With r²SCAN, we obtain for Ni on Al's site in wurtzite AlN in P63mc (charge -1, 2 unpaired electrons) an on-site force constant of Ni (softest direction) of 10.7 eV/Å², an on-site force constant of Ni (intermediate direction) of 11.8 eV/Å² and an on-site force constant of Ni (stiffest direction) of 12.1 eV/Å².